First-principles data

RPBE//rev-vdW-DF2 gives the reaction MoCp2* + O* → Mo(cyclo[CCHCHCHCH])(Cp)* + OH* on Mo(111) (remark: this method puts whole depositions too far uphill) a ΔE_r (each adsorbed species calculated separately) of 0.19 eV.
HSE06-D3(BJ)//r2SCAN+rVV10 gives the reaction SiMe2Cl2 → SiC2H6Cl* + Cl* (SiMe2Cl2 = dichlorodimethylsilane) on amorphous Si₃N₄ with 4.3 NH₂ and 4.3 NH per 100 Å² of surface (A = 1.16 nm² per cell) (remark: not checked against measurements; its edge-sharing tetrahedra may be unusually reactive; one patch of a glass that a learned potential made; the slab has a lower form) a reaction energy to the adsorbed products, relative to the separated reactants of -1.03 eV.
rev-vdW-DF2//r2SCAN+rVV10 predicts that the reaction O-H* + O-AlCl2* → (O)2AlCl* + HCl (later ligand exchange; following O-H* + AlCl3 → O-AlCl2* + HCl; the grafted Al is bonded to one O and one OH of the surface) on amorphous SiO₂ with an areal OH density of 4.1 groups/nm² (A = 1.45 nm² per surface cell) (remark: not checked against measurements; one patch of a glass that a learned potential made) has an energy of reaction to the separated products, best of the sites examined of 1.37 eV.
r2SCAN+rVV10//rev-vdW-DF2 gives the reaction CCHC(C)CHO* + O* → CCHC(C)CO* + OH* on Ru(10-11) (remark: not checked against measurements) a ΔE_r (each adsorbed species calculated separately) of 0.65 eV.
ωB97M-V//r2SCAN+rVV10 predicts that the reaction O-[C3H9Si]* + AlMe3 → O-AlMe2* + [C3H9Si]Me (AlMe3 = trimethylaluminium) at a full inhibitor layer of (dimethylamino)trimethylsilane (bound by SiMe3(NMe2) + H* → SiC3H9* + C2H7N; 2.7 per nm²), less one molecule per cell, on amorphous Al2O3 with 7.2 OH per nm² (1.11 nm² cell) (remark: not checked against measurements; one patch of a glass that a learned potential made; the slab has a lower form) has a reaction energy to the adsorbed products, relative to the separated reactants of -1.08 eV and an overall reaction energy, separated reactants to separated products of -0.40 eV.
RPBE//rev-vdW-DF2 predicts that splitting of chemisorbed CH₃C(CH)N into adsorbed CH₃C(C)N and a hydrogen adatom on Al-terminated Al₃Ta(110) (remark: not checked against measurements) has a ΔE_r (each adsorbed species calculated separately) of 0.61 eV.
rev-vdW-DF2 predicts that the surface reaction Cu(acac)2(ads) → Cu(acac)(ads) + acac(ads) on Cu(111) (acac: acetylacetonate) (remark: this method puts whole depositions too far uphill) has a ΔE_r (each adsorbed species calculated separately) of -0.04 eV.
r2SCAN+rVV10 predicts that the reaction Br* + H* → HBr(g) (recombinative desorption) at two bonded surface atoms (Si-Br and Ge-H) on H-covered Si(110) surface, apart from the reacting sites (A = 1.25 nm² per surface cell) (remark: not checked against measurements) has a net reaction energy to the desorbed, separated products of 2.74 eV, a ΔE(ads. products), pre-desorption reaction energy of 2.39 eV and an energy of desorption of the gaseous product of 0.35 eV.
RPBE//rev-vdW-DF2 predicts that the surface reaction CH₃F* → CH₃* + F* on the Si-terminated MnP-type RhSi(011) surface (axes b < a < c) (remark: not checked against measurements) has a ΔE_r (each adsorbed species calculated separately) of -2.58 eV.
rev-vdW-DF2 predicts that the reaction CH2CO* → CH2C* + O* on Ir(211) (remark: not checked against measurements) has a ΔE_r (each adsorbed species calculated separately) of -0.51 eV.
optB88-vdW//r2SCAN+rVV10 predicts that the reaction Hf(OtBu)4 → C16H35HfO4* + H* (by C-H scission; Hf(OtBu)4 = tetrakis(tert-butoxo)hafnium) at a full inhibitor layer of 3-hexyne (bound by hexyne → C6H9* + ½ H2; 3.4 per nm²), less one molecule per cell, on clean (110) surface of tungsten (A = 1.48 nm² per cell) (remark: not checked against measurements) has a reaction energy to the adsorbed products, relative to the separated reactants of -1.12 eV.
r2SCAN+rVV10 predicts that the reaction AsH2* + H* → AsH* + H2(g) (elimination from an adsorbed fragment; the group's H leaves with the other site's H) at two bonded surface atoms (Si-AsH2 and Si-H) on otherwise H-covered Si(110) (1.25 nm² cell) (remark: not checked against measurements; the path's product lies well above the lowest) has an E(separated products) − E(initial state) of 2.01 eV, a reaction energy (to the adsorbed products, before desorption) of 2.00 eV and a volatile by-product desorption energy of 0.02 eV.
rev-vdW-DF2//r2SCAN+rVV10 gives the reaction O-H* + HfCl4 → O-HfCl3* + HCl on OH-terminated monoclinic HfO₂(-111) (2.3 terminal and 2.3 bridging OH nm⁻²) (A = 1.31 nm² per cell) (remark: not checked against measurements) a reaction energy to the adsorbed products, relative to the separated reactants of -1.97 eV, an overall reaction energy, separated reactants to separated products of -1.37 eV and an energy required to desorb the gaseous product of 0.61 eV.
optB88-vdW//rev-vdW-DF2 gives the reaction SiOH* → OH* + Si* on Si-terminated hexagonal MoSi2(10-11) (remark: not checked against measurements) a ΔE_r (each adsorbed species calculated separately) of -0.16 eV.